{"compound": "MoSi₂/Si(111) stack, with segregated Ti", "method": "r2SCAN with HSE06 band edges", "remark": "this method failed its lab check", "φ_Bn [eV]": 0.66, "φ_Bp [eV]": 0.46}
{"compound": "ZrPt₃/c-BN(001) stack", "method": "DFT-r2SCAN", "interfacial energy γ [J m-2]": 3.96}
{"compound": "interface of β-Al0.75In0.25GaO3 with β-(Al0.25Ga0.75)2O3 grown on β-(Al0.25Ga0.75)2O3(010)", "method": "a dielectric-dependent hybrid + spin-orbit coupling", "conduction band offset ΔE_c (positive if lower in the first layer) [eV]": -0.024, "computed E_g(first layer) [eV]": 5.611, "computed E_g(second layer) [eV]": 5.583}
{"compound": "I-43d Y2C3(100) on Pm-3m KNiF3(100)", "method": "r2SCAN+rVV10", "remark": "this method failed a lab check: work of separation", "interfacial work of separation [J m-2]": 2.04}